1. amorphous InGaZnO4 of low density (5.24 g/cm³), O atom (neighbours Ga at 1.79 Å (which has 4 O), In at 2.10 Å (5 O), In at 2.21 Å (5 O); 2.0 Å from the defect) at an O vacancy holding one H (charge -1; as H on metal; the missing O was bonded to 1 In, 1 Ga and 1 Zn; nearest metals Ga at 1.8 Å, Zn at 2.1 Å, In at 2.3 Å, Zn at 2.9 Å and Zn at 3.2 Å): LAK on r²SCAN geometries (remark: such values missed their lab check; a learned potential made the glass; it may ionize in a larger cell; metals trap two of the electrons, and in HSE06 such forms are almost never as stable as charge +1) electric quadrupole coupling constant C_Q of the O-17 nucleus 5.12 MHz, electric field gradient asymmetry parameter 0.65
2. SiO2 (amorphous, 1.4 free OH/nm²), one impact of a neutral 25 eV Ar atom, incident along the normal, aimed at a point 0.1 Å from the middle of the widest gap between the top atoms, on a line that passes 0.78 Å from O 3.4 Å below the top and 1.48 Å from Si 3.7 Å below the top, slab at 0 K, depths below the host's highest atom, negative above it: r²SCAN molecular dynamics (remark: the total energy wasn't well conserved; one trajectory, not a mean; a learned potential made the glass) kinetic energy of the substrate at t = 1.2 fs 0.00 eV, kinetic energy of the substrate at t = 7.1 fs 0.00 eV, kinetic energy of the substrate at t = 13 fs 0.01 eV, kinetic energy of the substrate at t = 19.1 fs 0.08 eV, kinetic energy of the substrate at t = 25.6 fs 1.97 eV, kinetic energy of the substrate at t = 27.1 fs 3.27 eV
3. reaction MoH2(Cp)* → MoH2* + (Cp)* on Mo(110): harmonic transition-state theory on optB88-vdW//rev-vdW-DF2 (remark: the same calculation in rev-vdW-DF2 missed its lab check on barriers) log₁₀ of the forward rate constant kf (s⁻¹) at 200 °C 8.5, log₁₀ of the forward rate constant kf (s⁻¹) at 300 °C 9.3, log₁₀ of the forward rate constant kf (s⁻¹) at 400 °C 9.8, log10 of the reverse reaction rate per site in s⁻¹ at unit coverages and 300 °C 9.8
4. monoclinic hafnium oxide, defect pair of a lanthanum substitutional on hafnium and an interstitial hydrogen atom, net spin 0 μB at charge 0 and 1 μB at charge -1: HISS (remark: one charge is never the lowest (negative U); the host also self-traps holes; such values missed their lab check) emission FWHM at 0 K for hole capture in charge state -1 0.55 eV